Relaxed structures from a DFT study of the gas-phase protolysis Sn(CH3O)2Cl2 + CH3OH → Sn(CH3O)3Cl + HCl

They can include metastable forms and fragments. Learned potentials proposed many of the starting structures.

A free molecule (2 C, 2 Cl, 6 H, 2 O and 1 Sn atoms, singlet), relaxed in ωB97X-D3(BJ):
13
pbc="F F F"
Sn -0.035 0.158 0.139
C 2.706 -0.496 0.763
H 3.546 -1.147 0.476
H 3.025 0.555 0.652
H 2.465 -0.686 1.824
O 1.61 -0.81 -0.092
C -2.606 0.057 -1.166
H -2.579 1.138 -1.388
H -3.174 -0.448 -1.962
H -3.135 -0.097 -0.209
O -1.299 -0.512 -1.144
Cl 0.31 2.407 -0.167
Cl -0.835 -0.119 2.273

A free molecule (3 C, 1 Cl, 9 H, 3 O and 1 Sn atoms, singlet), relaxed in ωB97X-D3(BJ):
17
pbc="F F F"
Sn -0.009 0.004 0.023
C 2.558 1.284 0.453
H 3.079 0.342 0.699
H 2.184 1.737 1.388
H 3.285 1.975 0
O 1.512 1.075 -0.491
C -2.001 1.332 -1.61
H -2.482 1.744 -0.705
H -2.781 1.157 -2.367
H -1.292 2.08 -2.006
O -1.361 0.087 -1.35
C -0.406 -2.757 0.814
H -1.247 -2.919 0.117
H 0.115 -3.716 0.96
H -0.81 -2.43 1.789
O 0.538 -1.826 0.292
Cl -0.881 0.83 1.995

The reactants' complex (3 C, 2 Cl, 10 H, 3 O and 1 Sn atoms, singlet), relaxed in ωB97X-D3(BJ):
19
pbc="F F F"
Sn -0.353 0.361 0.386
C -2.653 1.105 -1.309
H -2.324 2.146 -1.46
H -3.336 1.082 -0.443
H -3.21 0.778 -2.202
O -1.554 0.22 -1.145
C 2.251 1.517 1.069
H 3.333 1.354 0.94
H 2.004 2.534 0.723
H 2.014 1.454 2.145
O 1.58 0.519 0.312
Cl -0.949 2.469 1.202
Cl -1.033 -1.01 2.125
C 0.985 -2.607 -0.195
H 0.383 -3.151 0.548
H 1.857 -2.156 0.293
H 1.318 -3.284 -0.995
O 0.242 -1.52 -0.762
H -0.552 -1.81 -1.231
